DFT results

Task: estimate the DFT-PBEsol result for perovskite SrTiO3:Ca (4 Ca_Sr per 8 f.u.) (one quasi-random cell, (001) film at -1% biaxial strain, space group Pm) (remark: not checked against measurements; the perovskite cell's tilts and polarity may come from its cation order; for one orientation of the dopants).
Answer: elastic strain energy relative to the stress-free state 15.6 meV per formula unit

Q: What does r2SCAN+rVV10 give for perovskite-structured SrSnO3 ((111) film at 0% biaxial strain, space group Pnma) (remark: not checked against measurements)?
A: The elastic strain energy relative to the stress-free state is -0.1 meV per formula unit and the mean biaxial stress (negative if compressive) is 0.0 GPa.

Q: What does DFT (LDA) give for perovskite-structured CaZrO3 ((001) film at 0% biaxial strain, space group Pnma) (remark: not checked against measurements)?
A: The elastic strain energy relative to the stress-free state is 0.1 meV per formula unit and the mean biaxial stress (negative if compressive) is 0.1 GPa.

Task: estimate the DFT-PBEsol result for rutile TiO2 with 2 Al for Ti and 1 O vacancy in 16 formula units (lowest arrangement found, (101) film clamped to the lattice of RuO2, space group P1) (remark: not checked against measurements; the rutile cell can't hold a distortion that may lower it; for one orientation of the dopants).
Answer: elastic strain energy relative to the stress-free state 11.5 meV per formula unit, mean biaxial stress (negative if compressive) -3.9 GPa, in-plane strain imposed via the basal lattice parameter (positive = tensile) -2.48 % and in-plane epitaxial strain applied through c (positive for tension) 5.49 %